{"compound": "C-type La₂O₃", "system": "Wᵢ", "method": "DFT-r2SCAN", "Bader charge of the W atom (defect charge 0) [e]": 0.75}